gaseous Ni(EtCp)H, name: (ethylcyclopentadienyl)hydridonickel
functional: binary-encounter-Bethe (BEB) theory on Hartree-Fock orbitals with an ωB97M-V threshold
remark: not checked against measurements; its ionization threshold is unsure; Hartree-Fock's electronic state may differ from DFT's
maximum total electron-impact ionization cross section: 18.4 Å²
electron energy at the peak of the ionisation cross section: 78 eV